With DD-PBE0, we obtain for Na2MnSnTe4 (space group P-4, No. 81) a calculated bandgap of 1.16 eV. With rVV10, we obtain for C4HN5 (space group P21/c, No. 14) a calculated bandgap of 3.79 eV. Calculations on Y2ZrC3 (space group P-3m1) with HSE06 yield a calculated bandgap of 0.00 eV. With LDA, we obtain for SrMoF6 (space group Fm-3m, No. 225) a calculated bandgap of 0.00 eV. Calculations on AgInGa5 (space group P4/mmm, No. 123) with r2SCAN-L yield a calculated bandgap of 0.00 eV. With HSEsol+SOC, we obtain for HfZr4Zn5 (space group P4/mmm) (-0.8% uniaxial strain along [100]) a calculated bandgap of 0.00 eV. With r2SCAN+rVV10, we obtain for BeNi2Si (space group P4/mmm, No. 123) a calculated bandgap of 0.00 eV. With PBEsol, we obtain for Co9Cu5 (space group Amm2) (+2.4% biaxial strain in the (001) plane) a calculated bandgap of 0.00 eV.